DFT results

Crystal; System; Theory; Remark; Binding energy of NH relative to the free radical (positive = bound), Fermi energy at the ZnO gap centre [eV]; NH dissociation energy to the free NH radical, Fermi level at the conduction-band edge of ZnO [eV]
an O vacancy with added NH near the interface of amorphous Al2O3 on ZnO(11-20); 0.5 Å into the amorphous Al2O3 from interface 1; r²SCAN; "one site in one model; a lower structure may be missing; not checked against measurements"; 2.40; 3.64